First-principles data

orthorhombic Al$_{3}$Pt$_{5}$ (221) surface (space group Cmmm, No. 65)
functional: r2SCAN
surface energy per unit area: 1.54 J m⁻²

orthorhombic Sc$_{2}$CoO$_{4}$ (space group Pnma, No. 62)
functional: r²SCAN+U
ΔE$_{f}$: -3.02 eV atom⁻¹